- Zn₃Pt₄Mn₂ (C2/m, #12): r²SCAN elastic modulus c11 259 GPa, elastic modulus c12 142 GPa, elastic modulus c13 122 GPa, elastic modulus c22 232 GPa, elastic modulus c23 142 GPa, elastic modulus c33 243 GPa